DFT results

CsSr₂SbO₅ (Immm, no. 71) by r²SCAN => median optical transition energy 9.810 eV
calcium vanadium germanide (CaVGe₃) (P6₃/mmc, no. 194), (101̄0) facet, 10.6 Å thick layer by PBEsol => surface energy per unit area 1.03 J m⁻²
La4InGa3 (R-3m) by PBEsol => calculated E_gap 0.00 eV
Mg-Ti-Ir-Al compound MgTiIrAl (F4̄3m, no. 216) by LDA (remark: doubtful: it includes the strain energy of another functional's geometry) => ΔHf -0.67 eV/atom
hafnium tin selenide (Hf₃SnSe₈) (P2/m, no. 10), neutral hydrogen interstitial, pure-element reservoirs, 24-atom supercell by LDA (remark: doubtful: it includes the strain energy of another functional's geometry) => formation enthalpy -0.09 eV
TeO3 (R-3c), Ta substituting for Te, 1 in 8 by r²SCAN => total spin magnetic moment of the cell 1 Bohr magnetons, largest local spin magnetic moment μ_spin 0.055 Bohr magnetons
(1 0 1) AmOCl surface (P4/nmm, no. 129), 6.8 Å thick layer by PBEsol => surface energy per unit area 0.86 J m⁻²
Sc-In-Al compound Sc₃In₂Al (P4/mmm, no. 123), indium-site germanium, sublattice concentration 1/8 by rVV10 (remark: doubtful: it includes the strain energy of another functional's geometry) => substitution energy -0.09 eV